When the ligand transfer F* + SiCl3(CH3) → Cl* + SiFCl2(CH3), which hands Cl to a top Sn atom (originally bonded to 6 F) on SnF4(001) surface (1.65 nm² surface cell) is calculated with r2SCAN+rVV10, the chlorine-tin distance in the transition-state geometry, for the bond that forms is 2.46 Å, the silicon-fluorine distance in the transition-state geometry, for the bond that forms is 1.94 Å, the interatomic Si-Cl distance in the activated complex (bond cleaved by the reaction) is 2.35 Å, the interatomic F-Sn distance in the activated complex (bond cleaved by the reaction) is 2.09 Å and the lower limit of the imaginary vibrational frequency at the transition state is 108 cm-1.